* interstitial-type O defect near the boundary of non-crystalline Al₂O₃ on non-crystalline In₃GaZn₂O₈, in a-In₃GaZn₂O₈ 3.4 Å from interface 2, nearest neighbours 1 In + 1 O + 1 Zn when q = 0, 1 In + 2 Zn when q = -2: HSE06 (remark: one site in one model; a metastable level; the glass itself may hold the carrier; the defect moves or rebonds away from this site; not converged with the cell's size; its depth differs with its charge; this method missed its lab check; includes rebonding) vertical CTL (-1 → -2) referenced to the VBM of a-In₃GaZn₂O₈ 3.19 eV, ionic relaxation energy in charge state -2 after a vertical transition from charge state -1 2.40 eV, offset ΔQ of the potential energy minima in the configuration coordinate diagram, -1/-2 9.9 amu^½ Å
* Cu on In's site near the interface of amorphous HfO2 on amorphous In3GaZn2O8, 0.6 Å into the amorphous In3GaZn2O8 from interface 2, at a site bonded to 6 O: HSE06 (remark: one site in one model; not converged with the cell's size; includes rebonding) vertical CTL (0 → -1) referenced to the VBM of a-In₃GaZn₂O₈ 2.56 eV, ionic relaxation energy in charge state -1 after a vertical transition from charge state 0 1.41 eV, offset ΔQ of the potential energy minima in the configuration coordinate diagram, 0/-1 16.2 amu^½ Å